Simulation summary

We ran HSE06 on Lu on Hf's site next to Ti on Hf's site in monoclinic HfO2 (P21/c) (charge +1, spin 1, about C1 symmetry, nucleus: Lu with 7 O at 2.14 to 2.30 Å, part of the defect, 3.88 Å from the atom with the most spin) (remark: the isotropic part lacks core polarization) and found that its ¹⁷⁵Lu hyperfine tensor principal value of least absolute size is -16.1 MHz, its principal ¹⁷⁵Lu hyperfine value (middle in size) is -16.8 MHz and its principal ¹⁷⁵Lu hyperfine value (largest in size) is -17.9 MHz.